Computed values

Calculations on polar orthorhombic (Pca21) HfO2 with Y on 6.25% of the cation sites and compensating vacancies on 1.56% of the O sites, with the dopants filling adjacent cation planes in turn, normal to the polar phase's b axis (stress-free Hf30Y2O63 supercell, uniform ferroelectric switching through the tetragonal phase) with r2SCAN+rVV10 yield a volume per cation site (at the transition state) of 33.42 Å³ and a calculated band gap (at the transition state) of 4.29 eV. Calculations on Be-doped wurtzite ZnO with Be on 25% of cation sites (zero external stress, random alloy modelled by one Zn36Be12O48 SQS) with r2SCAN+rVV10 yield a volume per cation site of 20.55 Å³, a c/a ratio of 1.611 and a mean internal parameter u of 0.3802. With r2SCAN+rVV10, we obtain for polar orthorhombic (Pca21) ZrO2 with Ga on 6.25% of the cation sites and Nb on 6.25% of the cation sites (stress-free, one quasi-random Zr28Ga2Nb2O64 cell, lowest unconstrained path found for polarization reversal in 32 formula units) a volume per cation site (at the transition state) of 33.79 Å³ and a calculated band gap (at the transition state) of 3.74 eV. Calculations on polar orthorhombic (Pca21) HfO2 with Sc on 3.12% of the cation sites and H on 1.56% of the anion sites (stress-free, one quasi-random Hf31ScO63H cell) with r2SCAN+rVV10 yield a volume per cation site of 33.07 Å³ and a mean polar displacement of the anions from their fluorite sites of 0.284 Å. Calculations on wurtzite AlN co-doped with Zn (25% of cation sites) and Zr (25% of cation sites) (zero external stress, random alloy modelled by one Al24Zn12Zr12N48 SQS) with r2SCAN+rVV10 yield a volume per cation site of 23.70 Å³, a c/a ratio of 1.540 and a mean internal parameter u of 0.3939. Calculations on polar orthorhombic (Pca21) HfO2 with Al on 6.25% of the cation sites and compensating vacancies on 1.56% of the O sites, with the dopants filling adjacent cation planes in turn, normal to the polar phase's b axis (zero stress, Hf30Al2O63 supercell, homogeneous switching via Pbcm with O atoms crossing the cation planes) with r2SCAN+rVV10 yield a volume per cation site (at the transition state) of 32.31 Å³ and a calculated band gap (at the transition state) of 3.87 eV. With r2SCAN+rVV10, we obtain for tetragonal P42/nmc ZrO2 with La substituting 12.5% of the cation sites and charge-compensating vacancies on 3.12% of the O sites (zero external stress, random alloy modelled by one Zr28La4O62 SQS) a volume per cation site of 34.70 Å³. With r2SCAN+rVV10, we obtain for tetragonal (P42/nmc) HfO2 with Ca on 6.25% of the cation sites and compensating vacancies on 3.12% of the O sites (clamped to the polar phase's (111) plane at 0% biaxial strain, in its own lowest orientation, one quasi-random Hf30Ca2O62 cell) (remark: the tetragonal cell is distorted, and is tetragonal only on average) a volume per cation site of 33.50 Å³ and a mean in-plane stress (positive if tensile) of 2.4 GPa. With r2SCAN+rVV10, we obtain for the monoclinic polymorph of Hf0.5Zr0.5O2 (space group P21/c) (polar-phase (011) in-plane lattice, ε_∥ = -3%, this phase in its lowest-energy epitaxial orientation, single quasirandom Hf16Zr16O64 supercell) a volume per cation site of 35.02 Å³ and a mean in-plane stress (positive if tensile) of 1.1 GPa. Calculations on the polar Pca2₁ phase of ZrO2 with 6.25 cat.% Nd and compensating vacancies on 1.56% of O sites (σ = 0, Zr30Nd2O63 SQS (one configuration), homogeneous P reversal through P4_2/nmc) with r2SCAN+rVV10 (remark: 4f levels left out) yield a volume per cation site (at the transition state) of 34.50 Å³ and a calculated band gap (at the transition state) of 3.88 eV. Calculations on polar orthorhombic (Pca21) ZrO2 with Si on 6.25% of the cation sites ((111) film at +1% biaxial strain, one quasi-random Zr30Si2O64 cell, uniform polarization reversal with oxygen crossing the cation planes, through Pbcm) with r2SCAN+rVV10 (remark: the polar phase is strongly distorted) yield a volume per cation site (at the transition state) of 33.76 Å³ and a calculated band gap (at the transition state) of 4.33 eV. With r2SCAN+rVV10, we obtain for layered hexagonal Al0.67Sc0.33N kept flat, O substituting on 6.25% of the anion sites, with vacancies on 2.08% of the cation sites compensating (zero external stress, random alloy modelled by one Al31Sc16N45O3 SQS) a volume per cation site of 21.77 Å³ and a c/a ratio of 1.249. With r2SCAN+rVV10, we obtain for rocksalt-structured Al0.83Sc0.17N with substitutional Y at a cation fraction of 2.08% (zero external stress, random alloy modelled by one Al39Sc8YN48 SQS) a volume per cation site of 17.89 Å³. With r2SCAN+rVV10, we obtain for wurtzite Al0.75Sc0.25N with In on 16.7% of the cation sites (stress-free, one quasi-random Al28Sc12In8N48 cell) a volume per cation site of 24.03 Å³, a c/a ratio of 1.570 and a mean internal parameter u of 0.3875. Calculations on wurtzite Al0.83Sc0.17N with In on 12.5% of the cation sites (stress-free, one quasi-random Al34Sc8In6N48 cell) with r2SCAN+rVV10 yield a volume per cation site of 23.04 Å³, a c/a ratio of 1.581 and a mean internal parameter u of 0.3854. Calculations on La-doped wurtzite Al0.75Sc0.25N with La on 8.33% of cation sites (film orientation (0001), -3% biaxial strain, single quasi-random Al32Sc12La4N48 supercell, lowest unconstrained path located for switching 48 formula units) with r2SCAN+rVV10 yield a volume per cation site (at the transition state) of 23.84 Å³, a c/a ratio (at the transition state) of 1.691 and a calculated band gap (at the transition state) of 2.87 eV. With r2SCAN+rVV10, we obtain for In-doped wurtzite GaN with In on 33.3% of cation sites ((0001)-oriented film at +2% biaxial strain, single Ga32In16N48 special quasirandom structure) a volume per cation site of 25.85 Å³, a c/a ratio of 1.572, a mean internal parameter u of 0.3835 and a mean in-plane stress (positive if tensile) of 6.9 GPa. With r2SCAN+rVV10, we obtain for B-doped wurtzite GaN with B on 8.33% of cation sites ((0001)-oriented film at +3% biaxial strain, single Ga44B4N48 special quasirandom structure) a volume per cation site of 22.52 Å³, a c/a ratio of 1.559, a mean internal parameter u of 0.3832 and a mean in-plane stress (positive if tensile) of 12.5 GPa. With r2SCAN+rVV10, we obtain for HfO2 + 6.25 at.% Ce (cation basis), orthorhombic Pbca, antipolar (zero external stress, random alloy modelled by one Hf30Ce2O64 SQS) a volume per cation site of 33.38 Å³. Calculations on Ti-doped polar orthorhombic ZrO2 (Pca2₁) with Ti on 6.25% of cation sites (film orientation (001), -1% biaxial strain, single quasi-random Zr30Ti2O64 supercell, lowest unconstrained path located for switching 32 formula units) with r2SCAN+rVV10 yield a volume per cation site (at the transition state) of 33.10 Å³ and a calculated band gap (at the transition state) of 3.48 eV. With r2SCAN+rVV10, we obtain for wurtzite AlN co-doped with Zn (12.5% of cation sites) and Zr (12.5% of cation sites) (fully relaxed, one Al36Zn6Zr6N48 SQS, lowest unconstrained polarization switching pathway found for 48 f.u.) a volume per cation site (at the transition state) of 22.48 Å³, a c/a ratio (at the transition state) of 1.563 and a calculated band gap (at the transition state) of 1.91 eV. With r2SCAN+rVV10, we obtain for the polar Pca2₁ phase of Hf0.5Zr0.5O2 with 3.12 cat.% Zn and compensating vacancies on 1.56% of O sites (σ = 0, Zr16Hf15ZnO63 SQS (one configuration), homogeneous P reversal through P4_2/nmc) a volume per cation site (at the transition state) of 33.57 Å³ and a calculated band gap (at the transition state) of 4.31 eV. Calculations on the polar Pca2₁ phase of ZrO2 with 3.12 cat.% Zn and compensating vacancies on 1.56% of O sites (σ = 0, Zr31ZnO63 SQS (one configuration), homogeneous P reversal through P4_2/nmc) with r2SCAN+rVV10 yield a volume per cation site (at the transition state) of 33.92 Å³ and a calculated band gap (at the transition state) of 4.18 eV. With r2SCAN+rVV10, we obtain for w-AlN (stress-free, lowest unconstrained path found for polarization reversal in 48 formula units) a volume per cation site (at the transition state) of 21.15 Å³, a c/a ratio (at the transition state) of 1.615 and a calculated band gap (at the transition state) of 4.40 eV. With r2SCAN+rVV10, we obtain for Y-doped wurtzite Al0.75Sc0.25N with Y on 16.7% of cation sites ((0001)-oriented film at 0% biaxial strain, single Al28Sc12Y8N48 special quasirandom structure) a volume per cation site of 24.61 Å³, a c/a ratio of 1.509, a mean internal parameter u of 0.4000 and a mean in-plane stress (positive if tensile) of 0.0 GPa. With r2SCAN+rVV10, we obtain for wurtzite Al0.75Sc0.25N with substitutional Ca on 12.5% of cations, charge-compensated by N vacancies on 4.17% of the N sublattice (no applied stress, one quasirandom Al30Sc12Ca6N46 supercell, single-domain homogeneous reversal by way of the h-BN-type structure) (remark: includes an atom's hop to another site) a volume per cation site (at the transition state) of 22.81 Å³, a c/a ratio (at the transition state) of 1.265 and a calculated band gap (at the transition state) of 0.67 eV. Calculations on HfO2 + 6.25 at.% Ti (cation basis), orthorhombic Pbca, antipolar (zero external stress, random alloy modelled by one Hf30Ti2O64 SQS) with r2SCAN+rVV10 yield a volume per cation site of 32.56 Å³. With r2SCAN+rVV10, we obtain for Al/Ti co-doped HfO2 (12.5/6.25 cat.%, antipolar o-phase, Pbca) with 3.12% of its O sites vacant for charge balance (zero external stress, random alloy modelled by one Hf26Al4Ti2O62 SQS) a volume per cation site of 31.83 Å³. Calculations on Hf0.5Zr0.5O2, tetragonal, S.G. P42/nmc, 6.25% of cation sites occupied by Ce (polar-phase (001) in-plane lattice, ε_∥ = -1%, this phase in its lowest-energy epitaxial orientation, single quasirandom Hf15Zr15Ce2O64 supercell) with r2SCAN+rVV10 yield a volume per cation site of 33.42 Å³ and a mean in-plane stress (positive if tensile) of -3.1 GPa. With r2SCAN+rVV10, we obtain for Lu-doped wurtzite GaN with Lu on 16.7% of cation sites ((0001)-oriented film at +2% biaxial strain, single Ga40Lu8N48 special quasirandom structure) a volume per cation site of 24.72 Å³, a c/a ratio of 1.545, a mean internal parameter u of 0.3883 and a mean in-plane stress (positive if tensile) of 6.5 GPa. With r2SCAN+rVV10, we obtain for Sr-doped wurtzite ZnO with Sr on 16.7% of cation sites (no applied stress, one quasirandom Zn40Sr8O48 supercell, single-domain homogeneous reversal by way of the h-BN-type structure) a volume per cation site (at the transition state) of 24.90 Å³, a c/a ratio (at the transition state) of 1.318 and a calculated band gap (at the transition state) of 1.65 eV. With r2SCAN+rVV10, we obtain for Ti-doped polar orthorhombic HfO2 (Pca2₁) with Ti on 6.25% of cation sites ((111) epitaxial film, biaxial strain of +3%, alloy modelled by one Hf30Ti2O64 SQS, spatially uniform switching where the spacer layers turn polar and the polar layers turn into spacers) a volume per cation site (at the transition state) of 35.06 Å³ and a calculated band gap (at the transition state) of 3.80 eV.